First-principles data

CaAg2Ge2(100) surface [I4/mmm, No. 139] (film thickness 8.6 Å) was studied in r2SCAN meta-GGA (remark: doubtful), where its density of states within about 0.2 eV of the Fermi level equals 0.409 states/eV per atom. Within N12, TiMo6(010) surface [Fmmm, No. 69] (film thickness 11.1 Å) is found to have a density of states within about 0.2 eV of the Fermi level of 0.902 states/eV per atom. Within MS-B86bl, Y2ScAu(010) surface [Imm2, No. 44] (film thickness 7.6 Å) is found to have a density of states within about 0.2 eV of the Fermi level of 1.690 states/eV per atom. Within r2SCAN meta-GGA, the (100) surface of Sr2CoOsO6 [I4/m] (8.2 Å film) is found to have a density of states within about 0.2 eV of the Fermi level of 0.241 states/eV per atom, a spin polarisation near the Fermi level of 60.60 % and a largest spin moment on one atom of 2.751 μB. The (11-20) surface of SrNiSi2 [R3m] (9.7 Å film) was studied in HSE03 (remark: doubtful), where its density of states within about 0.2 eV of the Fermi level equals 0.370 states/eV per atom. Within r2SCAN+rVV10, BaNiGa3(100) surface [I4mm, No. 107] (film thickness 4.4 Å) is found to have a density of states within about 0.2 eV of the Fermi level of 0.838 states/eV per atom. Within DFT (PBEsol), CaCuZnAl(11-20) surface [R3m, No. 160] (film thickness 6.4 Å) is found to have a density of states within about 0.2 eV of the Fermi level of 0.567 states/eV per atom. Within HISS, NiCuZnAl(110) surface [P4mm, No. 99] (film thickness 6.1 Å) (remark: doubtful) is found to have a density of states within about 0.2 eV of the Fermi level of 0.263 states/eV per atom.